Computed values

rev-vdW-DF2 run on IrH on the Si-terminated IrSi(011) surface (axes b < a < c) finished: nearest-neighbour Ir_ads–Si_surf distance = 2.25 Å, minimum Ir-Ir bond length between adsorbate and surface = 2.68 Å, adsorbate Ir–H bond length = 1.62 Å